Calculated properties

When TlCu3Se2 (thallium copper selenide) in C2/m is calculated with r²SCAN50, the calculated smallest direct gap is 3.522 eV. When AuCl3 (gold(III) chloride) in P2_1/c (+2% biaxial strain in the (001) plane) is calculated with r²SCAN+D3(BJ), the calculated smallest direct gap is 1.510 eV.